Simulation summary

Measurements on HgIn2Te4 (I-4) find a band gap of 0.86 eV (defect chalcopyrite, 298 K, structure assignment uncertain) and a band gap of 0.86 eV (defect chalcopyrite (uncertain), 298 K). With HSE06, we obtain for defect chalcopyrite HgIn$_{2}$Te$_{4}$ a computed minimum direct energy gap of 1.30 eV, a computed energy gap including spin-orbit interaction of 0.99 eV and a computed SOC-corrected minimum direct gap of 0.99 eV.
With HSE06, we obtain for Na$_{2}$MoF$_{6}$ (P4$_{2}$/mnm) a computed minimum direct energy gap of 2.31 eV.